Computed values

vdW-DF2 run on C5H5N adsorbed on clean Pt(111), coverage 0.94 per nm², intact finished: shortest adsorbate–surface N–Pt distance = 2.17 angstrom